Calculated properties

[DD-PBE0] interstitial hydrogen in amorphous indium gallium zinc oxide (In:Ga:Zn = 1:1:4), 156-atom sample no. 4, Fermi level at the conduction band minimum, against ½H2 (remark: a learned potential made the glass; not checked against measurements): ΔEf of the most stable configuration among the sites, q = +1 = -0.49 eV, minimum formation energy across sites in the -1 charge state, excluding non-hydride configurations at -1 = -0.25 eV